First-principles data

PBE+D3(BJ) predicts that TeSe3 in P3121 has a c44 of 34.34 GPa, a mixing energy relative to Te and Se in the P3121 structure of 9.784 meV atom⁻¹, a Poisson's ratio (Voigt–Reuss–Hill average) of 0.264, a longitudinal sound speed in the polycrystalline material of 2.962 km s⁻¹, a shear sound speed (polycrystalline) of 1.677 km s⁻¹ and a θ_D from elastic constants of 186.2 K.
PET-OMat-S (machine-learned potential) gives AgCuBr2 in R3m a c44 of 5.72 GPa, a Poisson's ratio (Voigt–Reuss–Hill average) of 0.405, a longitudinal sound speed in the polycrystalline material of 2.892 km s⁻¹, a shear sound speed (polycrystalline) of 1.157 km s⁻¹ and a θ_D from elastic constants of 130.5 K.